bare W(100), one impact of a neutral 8 eV He atom, incident along the normal, on a line that passes 1.46 Å from W at the top and 1.59 Å from W at the top, slab at 0 K, at the moment of the greatest force on the projectile
functional: RPBE on r²SCAN geometries
remark: not checked against measurements; one trajectory, not a mean
potential energy relative to the slab at rest and the projectile at infinity: 6.77 eV

graphite(0001), one impact of a neutral 42 eV Ar atom, incident along the normal, aimed at a point 0.1 Å from the highest C atom, on a line that passes 0.10 Å from C at the top and 1.36 Å from C at the top, slab at 0 K, at the moment of the greatest force on the projectile
functional: RPBE on r²SCAN geometries
remark: not checked against measurements; one trajectory, not a mean
potential energy relative to the slab at rest and the projectile at infinity: 20.60 eV

uncovered ($\bar{1}$11) face of HfO$_{2}$ in the monoclinic phase, one impact of a neutral 5 eV Cl atom, incident along the normal, aimed at a point 0.1 Å from the highest Hf atom, on a line that passes 1.69 Å from O at the top and 0.10 Å from Hf 0.9 Å below the top, slab at 0 K, at the moment of the greatest force on the projectile
functional: RPBE on r²SCAN geometries
remark: not checked against measurements; one trajectory, not a mean
potential energy relative to the slab at rest and the projectile at infinity: 4.65 eV

bare Si(100), with buckled dimers (p(2×2)), one impact of a neutral 5 eV H atom, incident along the normal, aimed at a point 0.1 Å from the highest Si atom, on a line that passes 0.10 Å from Si at the top and 1.82 Å from Si 1.4 Å below the top, slab at 0 K, at the moment of the greatest force on the projectile
functional: RPBE on r²SCAN geometries
remark: not checked against measurements; one trajectory, not a mean
potential energy relative to the slab at rest and the projectile at infinity: 5.05 eV

bare (111) face of Pt, one impact of a neutral 6.8 eV Xe atom, configuration of maximum force on the projectile, approach at 45° from perpendicular, extrapolated incoming path passing two first-layer Pt atoms at 0.44 and 1.89 Å, target temperature 0 K
functional: r2SCAN
remark: not checked against measurements; one trajectory, not a mean
potential energy relative to the slab at rest and the projectile at infinity: 2.86 eV

bare (0001) face of Ru, one impact of a neutral 25 eV Ar atom, normally incident on a substrate at 0 K, aimed 0.1 Å off the outermost ruthenium atom, along a line 0.10 Å from top-layer ruthenium and 1.48 Å from ruthenium 2.0 Å beneath the top, when the projectile experiences its largest force
functional: PBEsol on r²SCAN geometries
remark: not checked against measurements; one trajectory, not a mean
potential energy relative to the slab at rest and the projectile at infinity: 18.06 eV

monolayer of MoS2, one impact of a neutral 75 eV Ar atom, incident along the normal, aimed at a point 0.1 Å from the middle of the widest gap between the top atoms, on a line that passes 1.73 Å from S at the top and 1.87 Å from S at the top, slab at 0 K, at the moment of the greatest force on the projectile
functional: r2SCAN
remark: not checked against measurements; one trajectory, not a mean
potential energy relative to the slab at rest and the projectile at infinity: 13.06 eV